DFT results

Compound; Space group; Theory; min. optical phonon freq. at Γ (imag. as negative) [cm^-1]
AlAgCu₄; F4̄3m, cubic; DFT-HSE06; 49.66